DFT results

## C17H14ClNO2 (P-1)
HSE06 results
calculated least direct gap: 3.57 eV
calculated band gap with spin-orbit coupling: 3.52 eV

## Ba4MnTaO8 (Cmmm)
r²SCAN+U results
hole mass (along a): 0.51 m_e
hole mass (along c): 0.51 m_e